First-principles data

Ca<sub>6</sub>PbO<sub>8</sub> (Fm-3m, No. 225)
functional: r2SCAN meta-GGA
electron effective mass: 0.45 m_e

CsCeMnSe<sub>3</sub> (Cmcm, No. 63)
functional: r2SCAN+rVV10
cell volume per atom: 32.2 A^3/atom

CaZnOSe (Cmc21)
functional: r2SCAN meta-GGA
effective mass of holes in the a direction: 0.21 m_e
hole effective mass along [010]: 1.7 m_e
hole effective mass along the c axis: 2.2 m_e

PuPt<sub>4</sub>Au (F-43m, No. 216)
functional: r2SCAN meta-GGA
DOS(E<sub>F</sub>) (with SOC): 0.52 per eV per atom